[r2SCAN-D4/SMD//B3LYP-D4] the aqueous cleavage of the B-O bond of B(OH)2-OSi(OH)3 (a cluster model of borosilicate glass) by acid hydrolysis with H3O⁺, no further explicit waters, etchant at 1 mol/L, associative path (remark: this method missed its lab check; with so few waters the separated reactants lie too high, so the etchant seems too reactive): Gibbs energy of the reactant complex relative to the separated reactants (25 °C) = -15.9 kJ/mol, Gibbs energy of the first transition state relative to the separated reactants (B-O forms, 25 °C) = 67.6 kJ/mol, Gibbs energy of the intermediate relative to the separated reactants (adduct, 25 °C) = 50.6 kJ/mol, Gibbs energy of the product complex relative to the separated reactants (25 °C) = 10.0 kJ/mol
[DLPNO-CCSD(T)/CBS//B3LYP-D4 plus ωB97M-V/SMD solvation] reaction SiH₂(OH)-SiH(SiH₃)₂ + F⁻ (Si-Si cleavage, aqueous, Si cluster model), 3 further explicit waters, etchant at 1 mol/L, associative path (remark: this method missed its lab check): Gibbs energy of the reactant complex relative to the separated reactants (25 °C) = 23.5 kJ/mol, Gibbs energy of the first transition state relative to the separated reactants (Si-F forms, 25 °C) = 43.8 kJ/mol, Gibbs energy of the first intermediate relative to the separated reactants (adduct, 25 °C) = 35.7 kJ/mol, Gibbs energy of the second intermediate relative to the separated reactants (with the bond broken and a new group on the center, 25 °C) = 25.4 kJ/mol, Gibbs energy of the third transition state relative to the separated reactants (H transfer, 25 °C) = 35.0 kJ/mol, Gibbs energy of the product complex relative to the separated reactants (25 °C) = -54.3 kJ/mol
[PBE0-D3(BJ)/SMD//B3LYP-D4] W–O bond cleavage in WO₂(OH)-OWO₂OH (a cluster model of WO₃) by OH⁻ in aqueous solution, 4 further explicit waters, etchant at 1 mol/L, hydrolysis (remark: this method missed its lab check; includes the metal's uptake of water; the metal may hold too few waters; forms with a further bridge, which can be much lower, were left out): Gibbs energy of the reactant complex relative to the separated reactants (25 °C) = -120.9 kJ/mol, Gibbs energy of the transition state relative to the separated reactants (W-O breaks, 25 °C) = -87.1 kJ/mol, Gibbs energy of the product complex relative to the separated reactants (25 °C) = -102.3 kJ/mol
[ωB97M-V/C-PCM//B3LYP-D4] aqueous oxidation of the Si-C bond of SiF3-CH3 (a cluster model of a low-k organosilicate) by peracetic acid, 3 further explicit waters, etchant at 1 mol/L, multistep oxidation (remark: this method missed its lab check): Gibbs energy of the reactant complex relative to the separated reactants (25 °C) = 31.1 kJ/mol, Gibbs energy of the first transition state relative to the separated reactants (2 Si-O bonds form and H transfer, 25 °C) = 81.0 kJ/mol, Gibbs energy of the intermediate relative to the separated reactants (adduct, 25 °C) = 67.1 kJ/mol, Gibbs energy of the product complex relative to the separated reactants (25 °C) = -300.0 kJ/mol
[ωB97M-V/SMD//B3LYP-D4] scission of the Si-N bond of Si(NHSiH₃)₂(NH₂)-NH₂ (a Si3N4 model cluster) by OH⁻ in aqueous solution, 3 further explicit waters, etchant at 1 mol/L, associative path (remark: this method missed its lab check): Gibbs energy of the reactant complex relative to the separated reactants (25 °C) = 30.2 kJ/mol, Gibbs energy of the first transition state relative to the separated reactants (Si-O forms, 25 °C) = 59.1 kJ/mol, Gibbs energy of the first intermediate relative to the separated reactants (adduct, 25 °C) = 39.8 kJ/mol, Gibbs energy of the second intermediate relative to the separated reactants (adduct, 25 °C) = 13.8 kJ/mol, Gibbs energy of the product complex relative to the separated reactants (25 °C) = -40.2 kJ/mol
[r2SCAN-D4/SMD//B3LYP-D4] reaction of HBr with Ga(OH)₂(H₂O)–OGa(OH)₂(H₂O) (model compound for Ga₂O₃) that cleaves the Ga–O linkage in aqueous solution, 3 further explicit waters, etchant at 1 mol/L, its parts already together, a path on which the metal first binds the new group (remark: this method missed its lab check; includes the metal's uptake of water; the metal may hold too few waters; forms with a further bridge, which can be much lower, were left out): Gibbs energy of the reactant complex relative to the separated reactants (25 °C) = -19.8 kJ/mol, Gibbs energy of the intermediate relative to the separated reactants (with the bond whole and a new group other than water on the metal, 25 °C) = -46.8 kJ/mol, Gibbs energy of the second transition state relative to the separated reactants (Ga-O breaks, 25 °C) = -11.6 kJ/mol, Gibbs energy of the product complex relative to the separated reactants (25 °C) = -38.8 kJ/mol
[ωB97M-V/C-PCM//B3LYP-D4] aqueous oxidation of the Si-Si bond of SiF-Si across the dimer of a nine-atom cage cut from Si(100) and capped with H (a cluster model of silicon) by H2O2, 3 further explicit waters, etchant at 1 mol/L, multistep oxidation (remark: this method missed its lab check): Gibbs energy of the reactant complex relative to the separated reactants (25 °C) = 33.7 kJ/mol, Gibbs energy of the intermediate relative to the separated reactants (adduct, 25 °C) = 82.4 kJ/mol, Gibbs energy of the second transition state relative to the separated reactants (Si-O forms, Si-Si breaks, O-O breaks and 2 H transfers, 25 °C) = 96.9 kJ/mol, Gibbs energy of the product complex relative to the separated reactants (25 °C) = -482.0 kJ/mol
[DLPNO-CCSD(T)/CBS//B3LYP-D4 plus ωB97M-V/SMD solvation] the aqueous cleavage of the Si-Cl bond of SiCl(OH)2-Cl by acid hydrolysis with H3O⁺, 3 further explicit waters, etchant at 1 mol/L, associative path (remark: this method missed its lab check; probably too high, as the hydronium must stay beside the bond): Gibbs energy of the reactant complex relative to the separated reactants (25 °C) = 33.4 kJ/mol, Gibbs energy of the first transition state relative to the separated reactants (Si-O forms, 25 °C) = 72.0 kJ/mol, Gibbs energy of the intermediate relative to the separated reactants (adduct, 25 °C) = 64.5 kJ/mol, Gibbs energy of the second transition state relative to the separated reactants (Si-Cl breaks and H transfer, 25 °C) = 69.3 kJ/mol, Gibbs energy of the product complex relative to the separated reactants (25 °C) = 31.8 kJ/mol
[LC-ωPBE-D3(BJ)/SMD//B3LYP-D4] aqueous cleavage of the Si-O bond of SiH-O at a corner of the cage Si4O6, whose other corners bear H (a cluster model of hydrogen silsesquioxane) by H3PO4, 3 further explicit waters, etchant at 1 mol/L, associative path (remark: this method missed its lab check): Gibbs energy of the reactant complex relative to the separated reactants (25 °C) = 30.8 kJ/mol, Gibbs energy of the intermediate relative to the separated reactants (adduct, 25 °C) = 38.5 kJ/mol, Gibbs energy of the second transition state relative to the separated reactants (Si-O breaks and 2 H transfers, 25 °C) = 37.2 kJ/mol, Gibbs energy of the product complex relative to the separated reactants (25 °C) = -54.2 kJ/mol
[ωB97M-V/C-PCM//B3LYP-D4] wet chemical oxidation of the Ge-Si bond in SiGe (cluster model Ge(SiH₃)₂(OH)-SiH₃) by aqueous H₂O₂, 3 further explicit waters, etchant at 1 mol/L, multistep oxidation (remark: this method missed its lab check): Gibbs energy of the reactant complex relative to the separated reactants (25 °C) = 17.4 kJ/mol, Gibbs energy of the first transition state relative to the separated reactants (Si-O forms and 2 H transfers, 25 °C) = 81.4 kJ/mol, Gibbs energy of the first intermediate relative to the separated reactants (with the bond whole, 25 °C) = 49.6 kJ/mol, Gibbs energy of the second transition state relative to the separated reactants (Ge-Si breaks, 25 °C) = 81.2 kJ/mol, Gibbs energy of the second intermediate relative to the separated reactants (with the bond broken and nothing in its place, 25 °C) = 41.8 kJ/mol, Gibbs energy of the third transition state relative to the separated reactants (Ge-O forms, O-O breaks and 2 H transfers, 25 °C) = 104.8 kJ/mol
[ωB97M-V/SMD//B3LYP-D4] water attack in the aqueous phase that breaks the Si–Si bond of Si(OH)₂-Si on a (100)-type edge of a ten-atom silicon cage passivated with hydrogen, 3 further explicit waters, in pure water, direct path with no adduct (remark: this method missed its lab check): Gibbs energy of the reactant complex relative to the separated reactants (25 °C) = 9.9 kJ/mol, Gibbs energy of the first transition state relative to the separated reactants (Si-O forms, Si-Si breaks and H transfer, 25 °C) = 66.1 kJ/mol, Gibbs energy of the intermediate relative to the separated reactants (with the bond broken and a new group on the center, 25 °C) = 53.5 kJ/mol, Gibbs energy of the second transition state relative to the separated reactants (2 H transfers, 25 °C) = 61.5 kJ/mol, Gibbs energy of the product complex relative to the separated reactants (25 °C) = -83.7 kJ/mol
[r2SCAN-D4/SMD//B3LYP-D4] OH⁻-mediated Ga–N bond breaking in aqueous [Ga(OH)₃–NH₂]⁻ (cluster model for GaN under alkaline conditions), 3 further explicit waters, etchant at 1 mol/L, hydrolysis (remark: this method missed its lab check; continuum solvation is poor at so high a charge; includes the metal's uptake of water; the metal may hold too few waters): Gibbs energy of the reactant complex relative to the separated reactants (25 °C) = -1.2 kJ/mol, Gibbs energy of the transition state relative to the separated reactants (Ga-N breaks, 25 °C) = 7.9 kJ/mol, Gibbs energy of the product complex relative to the separated reactants (25 °C) = -10.8 kJ/mol
[r2SCAN-D4/SMD//B3LYP-D4] aqueous cleavage of the Ti-N bond of Ti(NH2)3-NHTi(NH2)3 (a cluster model of a nitrogen-rich nitride of Ti) by HF2⁻, 3 further explicit waters, etchant at 1 mol/L, a path on which the metal first binds the new group (remark: this method missed its lab check; includes the metal's uptake of water; the metal may hold too few waters; forms with a further bridge, which can be much lower, were left out): Gibbs energy of the reactant complex relative to the separated reactants (25 °C) = -340.0 kJ/mol, Gibbs energy of the first transition state relative to the separated reactants (Ti-F forms, 25 °C) = -321.7 kJ/mol, Gibbs energy of the intermediate relative to the separated reactants (with the bond whole and a new group other than water on the metal, 25 °C) = -363.3 kJ/mol, Gibbs energy of the second transition state relative to the separated reactants (Ti-N breaks, 25 °C) = -333.7 kJ/mol, Gibbs energy of the product complex relative to the separated reactants (25 °C) = -399.5 kJ/mol
[ωB97M-V/SMD//B3LYP-D4] reaction of HF with SiH₂(OH)–Ge(GeH₃)₃ (model compound for SiGe) that cleaves the Si–Ge linkage in aqueous solution, 3 further explicit waters, etchant at 1 mol/L, associative path (remark: this method missed its lab check): Gibbs energy of the reactant complex relative to the separated reactants (25 °C) = 23.0 kJ/mol, Gibbs energy of the first transition state relative to the separated reactants (Si-F forms and 2 H transfers, 25 °C) = 54.6 kJ/mol, Gibbs energy of the first intermediate relative to the separated reactants (adduct, 25 °C) = 53.5 kJ/mol, Gibbs energy of the second intermediate relative to the separated reactants (with the bond broken and a new group on the center, 25 °C) = 33.8 kJ/mol, Gibbs energy of the third transition state relative to the separated reactants (H transfer, 25 °C) = 38.4 kJ/mol, Gibbs energy of the product complex relative to the separated reactants (25 °C) = -69.6 kJ/mol
[PBE0-D3(BJ)/SMD//B3LYP-D4] aqueous-phase F⁻ attack that cleaves the Si–N bond of the SiN_x model cluster Si(NH₂)₂F-NHSiH₃, 6 further explicit waters, etchant at 1 mol/L, associative path (remark: this method missed its lab check): Gibbs energy of the reactant complex relative to the separated reactants (25 °C) = 6.9 kJ/mol, Gibbs energy of the first transition state relative to the separated reactants (Si-O forms, 25 °C) = 42.1 kJ/mol, Gibbs energy of the first intermediate relative to the separated reactants (adduct, 25 °C) = 32.1 kJ/mol, Gibbs energy of the second transition state relative to the separated reactants (2 H transfers, 25 °C) = 45.0 kJ/mol, Gibbs energy of the second intermediate relative to the separated reactants (adduct, 25 °C) = 36.8 kJ/mol, Gibbs energy of the third transition state relative to the separated reactants (H transfer, 25 °C) = 39.7 kJ/mol
[r2SCAN-D4/SMD//B3LYP-D4] Si–Si bond cleavage in the silicon cluster model Si(SiH₃)F₂-SiH₃ by HF and H₃O⁺ in aqueous solution, 3 further explicit waters, etchant at 1 mol/L, its parts already together, associative path (remark: this method missed its lab check): Gibbs energy of the reactant complex relative to the separated reactants (25 °C) = 25.8 kJ/mol, Gibbs energy of the first transition state relative to the separated reactants (Si-F forms and H transfer, 25 °C) = 46.0 kJ/mol, Gibbs energy of the intermediate relative to the separated reactants (adduct, 25 °C) = 41.9 kJ/mol, Gibbs energy of the second transition state relative to the separated reactants (Si-Si breaks and H transfer, 25 °C) = 107.7 kJ/mol, Gibbs energy of the product complex relative to the separated reactants (25 °C) = -88.4 kJ/mol
[r2SCAN-D4/SMD//B3LYP-D4] oxidative attack of aqueous H₂O₂, accompanied by the H₃O⁺ ion, on the Si–Ge bond of the SiH₂(GeH₃)-GeH₃ cluster representing SiGe, 3 further explicit waters, etchant at 1 mol/L, its parts already together, one-step oxidation (remark: this method missed its lab check): Gibbs energy of the reactant complex relative to the separated reactants (25 °C) = 22.6 kJ/mol, Gibbs energy of the transition state relative to the separated reactants (Si-O forms, Ge-O forms, Si-Ge breaks, O-O breaks and 2 H transfers, 25 °C) = 96.8 kJ/mol, Gibbs energy of the product complex relative to the separated reactants (25 °C) = -403.4 kJ/mol
[ωB97M-V/SMD//B3LYP-D4] reaction Si(OH)₃-SiH₃ + HF (Si-Si cleavage, aqueous, Si cluster model), 1 further explicit water, etchant at 1 mol/L, associative path (remark: this method missed its lab check): Gibbs energy of the reactant complex relative to the separated reactants (25 °C) = 19.3 kJ/mol, Gibbs energy of the first transition state relative to the separated reactants (Si-F forms and 2 H transfers, 25 °C) = 75.5 kJ/mol, Gibbs energy of the intermediate relative to the separated reactants (adduct, 25 °C) = 15.0 kJ/mol, Gibbs energy of the second transition state relative to the separated reactants (Si-Si breaks and H transfer, 25 °C) = 95.3 kJ/mol, Gibbs energy of the product complex relative to the separated reactants (25 °C) = -117.2 kJ/mol
[PBE0-D3(BJ)/SMD//B3LYP-D4] aqueous cleavage of the Si-H bond of Si(OSiH3)3-H (a cluster model of silicon's native oxide) by two HF, 3 further explicit waters, etchant at 1 mol/L, its parts already together, associative path (remark: this method missed its lab check): Gibbs energy of the reactant complex relative to the separated reactants (25 °C) = 38.6 kJ/mol, Gibbs energy of the first transition state relative to the separated reactants (Si-F forms and 2 H transfers, 25 °C) = 72.7 kJ/mol, Gibbs energy of the intermediate relative to the separated reactants (adduct, 25 °C) = 63.6 kJ/mol, Gibbs energy of the second transition state relative to the separated reactants (Si-H breaks and 2 H transfers, 25 °C) = 91.6 kJ/mol, Gibbs energy of the product complex relative to the separated reactants (25 °C) = -46.0 kJ/mol
[LC-ωPBE-D3(BJ)/SMD//B3LYP-D4] Ge-H cleavage by OH⁻(aq) in GeH₃-H, 3 further explicit waters, etchant at 1 mol/L, associative path (remark: this method missed its lab check): Gibbs energy of the reactant complex relative to the separated reactants (25 °C) = 29.9 kJ/mol, Gibbs energy of the first intermediate relative to the separated reactants (adduct, 25 °C) = 110.9 kJ/mol, Gibbs energy of the second intermediate relative to the separated reactants (with the bond broken and a new group on the center, 25 °C) = 116.2 kJ/mol, Gibbs energy of the third transition state relative to the separated reactants (H transfer, 25 °C) = 118.6 kJ/mol, Gibbs energy of the product complex relative to the separated reactants (25 °C) = 20.1 kJ/mol
[ωB97M-V/C-PCM//B3LYP-D4] Ge–Si bond oxidation in GeH(GeH₃)₂-SiH₃ (SiGe model cluster) by aqueous HO₂⁻, 3 further explicit waters, etchant at 1 mol/L, multistep oxidation (remark: this method missed its lab check): Gibbs energy of the reactant complex relative to the separated reactants (25 °C) = 30.5 kJ/mol, Gibbs energy of the first transition state relative to the separated reactants (Si-O forms, 25 °C) = 29.9 kJ/mol, Gibbs energy of the first intermediate relative to the separated reactants (with the bond whole, 25 °C) = 16.1 kJ/mol, Gibbs energy of the second intermediate relative to the separated reactants (with the bond broken and nothing in its place, 25 °C) = -5.4 kJ/mol, Gibbs energy of the third transition state relative to the separated reactants (Ge-O forms and O-O breaks, 25 °C) = 31.3 kJ/mol, Gibbs energy of the product complex relative to the separated reactants (25 °C) = -406.1 kJ/mol
[ωB97M-V/SMD//B3LYP-D4] aqueous cleavage of the Si-O bond of Si(OSiH3)2(SiH3)-OSiH3 (a cluster model of silicon's native oxide) by HF with H3O⁺, 3 further explicit waters, etchant at 1 mol/L, its parts already together, associative path (remark: this method missed its lab check): Gibbs energy of the reactant complex relative to the separated reactants (25 °C) = 40.7 kJ/mol, Gibbs energy of the first transition state relative to the separated reactants (Si-F forms and 3 H transfers, 25 °C) = 63.0 kJ/mol, Gibbs energy of the first intermediate relative to the separated reactants (adduct, 25 °C) = 45.2 kJ/mol, Gibbs energy of the second intermediate relative to the separated reactants (adduct, 25 °C) = 44.5 kJ/mol, Gibbs energy of the second transition state relative to the separated reactants (Si-O breaks, 25 °C) = 52.6 kJ/mol, Gibbs energy of the product complex relative to the separated reactants (25 °C) = 22.3 kJ/mol
[ωB97M-V/SMD//B3LYP-D4] Si–N bond cleavage in Si(CH₃)₃-NHSiH₃ (a cluster model of SiCN) by OH⁻ in aqueous solution, 3 further explicit waters, etchant at 1 mol/L, associative path (remark: this method missed its lab check): Gibbs energy of the reactant complex relative to the separated reactants (25 °C) = 27.6 kJ/mol, Gibbs energy of the first transition state relative to the separated reactants (Si-O forms, 25 °C) = 81.4 kJ/mol, Gibbs energy of the intermediate relative to the separated reactants (adduct, 25 °C) = 76.7 kJ/mol, Gibbs energy of the second transition state relative to the separated reactants (Si-N breaks and H transfer, 25 °C) = 92.5 kJ/mol, Gibbs energy of the product complex relative to the separated reactants (25 °C) = -11.3 kJ/mol
[ωB97M-V/SMD//B3LYP-D4] aqueous cleavage of the Si-Ge bond of Si(OSiH3)3-GeH3 (a cluster model of SiGe under its native oxide) by HF, 3 further explicit waters, etchant at 1 mol/L, associative path (remark: this method missed its lab check): Gibbs energy of the reactant complex relative to the separated reactants (25 °C) = 36.6 kJ/mol, Gibbs energy of the first transition state relative to the separated reactants (Si-F forms and H transfer, 25 °C) = 60.1 kJ/mol, Gibbs energy of the first intermediate relative to the separated reactants (adduct, 25 °C) = 53.4 kJ/mol, Gibbs energy of the second transition state relative to the separated reactants (Si-Ge breaks, 25 °C) = 77.6 kJ/mol, Gibbs energy of the product complex relative to the separated reactants (25 °C) = -83.0 kJ/mol
[LC-ωPBE-D3(BJ)/SMD//B3LYP-D4] aqueous oxidation of the Si-H bond of Si(SiH3)(NH2)(OH)-H (a cluster model of silicon with nitrogen) by H2O2, 3 further explicit waters, etchant at 1 mol/L, multistep oxidation (remark: this method missed its lab check): Gibbs energy of the reactant complex relative to the separated reactants (25 °C) = 32.2 kJ/mol, Gibbs energy of the first transition state relative to the separated reactants (Si-O forms and H transfer, 25 °C) = 57.1 kJ/mol, Gibbs energy of the first intermediate relative to the separated reactants (adduct, 25 °C) = 56.1 kJ/mol, Gibbs energy of the second transition state relative to the separated reactants (3 H transfers, 25 °C) = 57.0 kJ/mol, Gibbs energy of the second intermediate relative to the separated reactants (adduct, 25 °C) = -9.9 kJ/mol, Gibbs energy of the third transition state relative to the separated reactants (H-O forms, Si-H breaks, O-O breaks and 2 H transfers, 25 °C) = 97.5 kJ/mol
[ωB97M-V/SMD//B3LYP-D4] aqueous cleavage of the B-O bond of B(OH)2-OPO(OH)2 (a cluster model of borophosphosilicate glass) by acid hydrolysis with H3O⁺, 3 further explicit waters, etchant at 1 mol/L, associative path (remark: this method missed its lab check; probably too high, as the hydronium must stay beside the bond): Gibbs energy of the reactant complex relative to the separated reactants (25 °C) = 13.3 kJ/mol, Gibbs energy of the first transition state relative to the separated reactants (B-O forms, 25 °C) = 41.5 kJ/mol, Gibbs energy of the first intermediate relative to the separated reactants (adduct, 25 °C) = 30.8 kJ/mol, Gibbs energy of the second intermediate relative to the separated reactants (adduct, 25 °C) = 39.3 kJ/mol, Gibbs energy of the third transition state relative to the separated reactants (B-O breaks, 25 °C) = 44.6 kJ/mol, Gibbs energy of the product complex relative to the separated reactants (25 °C) = 4.4 kJ/mol
[PBE0-D3(BJ)/SMD//B3LYP-D4] aqueous cleavage of the Si-N bond of SiF3-N(SiH3)2 (a cluster model of silicon nitride) by HO2⁻ (keeping its O-O bond), 3 further explicit waters, etchant at 1 mol/L, associative path (remark: this method missed its lab check): Gibbs energy of the reactant complex relative to the separated reactants (25 °C) = 26.2 kJ/mol, Gibbs energy of the first intermediate relative to the separated reactants (adduct, 25 °C) = -53.1 kJ/mol, Gibbs energy of the second transition state relative to the separated reactants (Si-O forms, 25 °C) = -16.5 kJ/mol, Gibbs energy of the second intermediate relative to the separated reactants (adduct, 25 °C) = -20.7 kJ/mol, Gibbs energy of the third transition state relative to the separated reactants (4 H transfers, 25 °C) = 5.1 kJ/mol, Gibbs energy of the third intermediate relative to the separated reactants (adduct, 25 °C) = -38.4 kJ/mol
[ωB97M-V/C-PCM//B3LYP-D4] Si–O bond cleavage in SiH(OSiH₃)₂–OSiH₃ (HSQ cluster model) by H₃PO₄ in aqueous solution, 3 further explicit waters, etchant at 1 mol/L, associative path (remark: this method missed its lab check): Gibbs energy of the reactant complex relative to the separated reactants (25 °C) = 33.5 kJ/mol, Gibbs energy of the first transition state relative to the separated reactants (Si-O forms, 25 °C) = 80.1 kJ/mol, Gibbs energy of the intermediate relative to the separated reactants (adduct, 25 °C) = 75.6 kJ/mol, Gibbs energy of the product complex relative to the separated reactants (25 °C) = 30.3 kJ/mol
[PBE0-D3(BJ)/SMD//B3LYP-D4] Si–O bond cleavage in Si(OH)₃-OSiH₃ (a cluster model of SiO₂) by H₂F₃⁻ in aqueous solution, 3 further explicit waters, etchant at 1 mol/L, associative path (remark: this method missed its lab check): Gibbs energy of the reactant complex relative to the separated reactants (25 °C) = 5.9 kJ/mol, Gibbs energy of the first transition state relative to the separated reactants (Si-F forms and H transfer, 25 °C) = 54.1 kJ/mol, Gibbs energy of the first intermediate relative to the separated reactants (adduct, 25 °C) = 27.3 kJ/mol, Gibbs energy of the second transition state relative to the separated reactants (H transfer, 25 °C) = 32.5 kJ/mol, Gibbs energy of the second intermediate relative to the separated reactants (adduct, 25 °C) = 30.4 kJ/mol, Gibbs energy of the third transition state relative to the separated reactants (H transfer, 25 °C) = 41.6 kJ/mol
[PBE0-D3(BJ)/SMD//B3LYP-D4] H₃O⁺-assisted Si–O bond cleavage by HF in the low-k organosilicate cluster model Si(OSiH₃)(CH₃)₂-OSiH₃ in aqueous solution, 3 further explicit waters, etchant at 1 mol/L, its parts already together, direct path with no adduct (remark: this method missed its lab check): Gibbs energy of the reactant complex relative to the separated reactants (25 °C) = 28.2 kJ/mol, Gibbs energy of the transition state relative to the separated reactants (Si-F forms, Si-O breaks and 3 H transfers, 25 °C) = 84.6 kJ/mol, Gibbs energy of the product complex relative to the separated reactants (25 °C) = 11.7 kJ/mol
[ωB97M-V/SMD//B3LYP-D4] Si–H bond rupture in aqueous medium with F⁻ as the etching species (SiGeSn represented by the cluster Si(SiH₃)(SnH₃)(OH)–H), 3 further explicit waters, etchant at 1 mol/L (remark: this method missed its lab check): Gibbs energy of the reactant complex relative to the separated reactants (25 °C) = 21.2 kJ/mol, Gibbs energy of the product complex relative to the separated reactants (25 °C) = -40.9 kJ/mol
[r2SCAN-D4/SMD//B3LYP-D4] F⁻ attack on a Si(OH)₃-OSiF₃ cluster representing SiO₂ with Si–O bond rupture in aqueous medium, 3 further explicit waters, etchant at 1 mol/L, associative path (remark: this method missed its lab check): Gibbs energy of the reactant complex relative to the separated reactants (25 °C) = -3.9 kJ/mol, Gibbs energy of the first transition state relative to the separated reactants (Si-F forms, 25 °C) = 19.1 kJ/mol, Gibbs energy of the intermediate relative to the separated reactants (adduct, 25 °C) = -3.1 kJ/mol, Gibbs energy of the second transition state relative to the separated reactants (Si-O breaks, 25 °C) = 18.8 kJ/mol, Gibbs energy of the product complex relative to the separated reactants (25 °C) = -20.3 kJ/mol